Calculated properties

| formula | space group | method | volume [Å³ per atom] |
|---|---|---|---|
| CsSbO2 | C2/c | r²SCAN | 24.1 |